First-principles data

Co4Ni5 (I4/mmm), (100) surface, 11.0 Å film | r2SCAN+rVV10 | density of states within about 0.2 eV of the Fermi level 0.949 states/eV per atom | spin polarisation near the Fermi level -71.69 % | largest spin moment on one atom 2.126 μB
ZnHg₂Se₃(11-20) slab (P3m1, no. 156), 10.5 Å thick layer | PBEsol+D3(BJ) | calculated band gap 0.67 eV
MoTi₅(110) slab (P-1, no. 2), 7.9 Å thick layer | HSE (remark: doubtful: it includes the strain energy of another functional's geometry) | surface energy 2.50 J/m2
Al₄NP₃(11-20) slab (R3m, no. 160), 3.7 Å thick layer | GGA-PBEsol | mean distance to the nearest neighbour 2.114 Å | distance between the film's outermost nuclei 2.551 Å | shortest distance between two atoms 1.817 Å
W₃Se₅Te (Cm, no. 8) | DFT-LDA | calculated band gap 0.92 eV
GeSiO₄ (Cm, no. 8), substitutional B on the Ge site, 25% B substitution | DFT-LDA | net spin moment of the cell 1 μB | largest spin moment on one atom 0.252 μB
Ti₅B₆ (Cmmm, no. 65), substitutional Ta on the Ti site (site 3 of 3), substituted fraction x = 1/20 | r2SCAN+SOC (remark: doubtful: the average over energy may be far from the value at the Fermi level itself, and can even change the other way) | density of states within about 0.4 eV of the Fermi level 0.405 states/eV per atom
ThNa₂As₂(10-11) slab (P-3m1, no. 164), 6.9 Å thick layer | HSE | calculated smallest direct gap 0.863 eV
Cu₂Ag₅ (R-3m, no. 166) | PET-OMat-S (machine-learned potential) | elastic constant C44 22.30 GPa | Poisson's ratio (Hill average) 0.377 | longitudinal speed of sound in a polycrystal 3.670 km/s | transverse speed of sound in a polycrystal 1.629 km/s | elastic Debye temperature 216.2 K
CoY₃(001) slab (Pnma, no. 62), 15.4 Å thick layer | r2SCAN+rVV10 | density of states within about 0.2 eV of the Fermi level 1.225 states/eV per atom
Pb₄S₂SeTe (Pmm2, no. 25), substitutional Sb on the Te site, substituted fraction x = 1/4 | GGA-PBEsol (remark: doubtful) | substitution energy 0.99 eV
Sn₂Cd₃MgO₈ (Pm, no. 6), neutral O self-interstitial, 56 atoms per supercell | HSE | largest shift of a host atom 0.668 Å
zinc telluride (ZnTe) (R-3m, no. 166), atomically thin sheet, 2 monolayers | r2SCAN+D3(BJ) | cleavage energy 0.30 J/m2
silver aluminum ditelluride (AgAlTe₂) (I-42d, no. 122) | HSE | calculated band gap 2.07 eV; vs expt.: band gap 2.35 eV (chalcopyrite)
Ca3Mg2Al (P2/m), neutral Mg-on-Al antisite, 48-atom cell, from the pure elements | DFT-LDA (remark: doubtful: it includes the strain energy of another functional's geometry) | formation energy 0.16 eV
MoNbSe₂Te₂ (Cm, no. 8), atomically thin sheet, 1 layer thick | r2SCAN+rVV10 (remark: doubtful: it includes the strain energy of another functional's geometry) | formation energy -0.53 eV/atom
ScSr₂SbO₆ (C2/m, no. 12), neutral Li interstitial defect, pure-element reservoirs, 30-atom supercell | r2SCAN+rVV10 | formation energy 2.61 eV
Ga₃In₃SSe₅, substitutional Ge on the Ga site (next to 1 In, 2 S and 1 Se) in a sheet, substituted fraction x = 1/9 | BEEF-vdW (remark: doubtful: it includes the strain energy of another functional's geometry) | substitution energy 1.38 eV
Ga₃Mn (P4₂/mnm, no. 136), neutral missing Ga atom (2-fold site), 32 atoms per supercell | GGA-PBEsol | largest shift of a host atom 0.217 Å
Hf₅TiC₅N (P2/m, no. 10), neutral N self-interstitial, pure-element reservoirs, 24-atom supercell | MACE-MPA-0 (machine-learned potential) (remark: doubtful) | formation energy 2.00 eV
AuI (Cmme), S substituting for I, 1 in 16 | HSE06+D3(BJ) (remark: doubtful: it includes the strain energy of another functional's geometry) | substitution energy 1.38 eV
AgBa₂, (100)-oriented slab, t ≈ 12 Å, outermost Ag atoms replaced with Cd | TM | density of states within about 0.2 eV of the Fermi level 1.173 states/eV per atom
Ga₂Sc₂GeO₈ (C2/m, no. 12), neutral missing O atom (next to 3 Ga and 1 Sc), pure-element reservoirs, 26-atom supercell | r²SCAN | formation energy 5.27 eV
BiGaIn₆ (P4/mmm, no. 123), neutral Ga self-interstitial, 32 atoms per supercell | MS0 | density of states within about 0.4 eV of the Fermi level 0.434 states/eV per atom
barium ferroniobate (Ba₂FeNbO₆) (Fm-3m, no. 225), neutral missing Nb atom, 40 atoms per supercell | LAK (remark: not the ground state) | net spin moment of the cell 15 μB | largest spin moment on one atom 3.917 μB
lead tetroxide (Pb₃O₄) (P4₂/mbc, no. 135), substitutional As on the O site (site 1 of 2), substituted fraction x = 1/16 | r²SCAN | net spin moment of the cell 1 μB | largest spin moment on one atom 0.435 μB
CoRuVSi₃ (R3m, no. 160), substitutional Pt on the Ru site, substituted fraction x = 1/4 | r2SCAN+SOC | density of states within about 0.4 eV of the Fermi level 0.567 states/eV per atom
Mn₂TmGe₂(100) slab (I4/mmm, no. 139), 3.9 Å thick layer | GGA-PBEsol | work function 4.18 eV
Ir8Rh (I4/mmm), (100) surface, 12.2 Å film | HSE | work function 4.72 eV
CoAuS₂(11-20) slab (P6₃/mmc, no. 194), 5.0 Å thick layer | DFT-LDA (remark: doubtful: it includes the strain energy of another functional's geometry) | surface energy 1.27 J/m2
InScYN₃ (P2/m, no. 10), neutral missing Y atom, 24 atoms per supercell | DFT-LDA (remark: doubtful: the moment doesn't fit the electron count, so bands are partly filled on this k-mesh) | calculated widest gap near the Fermi level 1.198 eV | calculated gap between filled and empty levels 0.000 eV
In₅NiY₃(10-10) slab (P-62m, no. 189), 19.1 Å thick layer | r²SCAN | mean distance to the nearest neighbour 2.861 Å | distance between the film's outermost nuclei 17.77 Å | shortest distance between two atoms 2.745 Å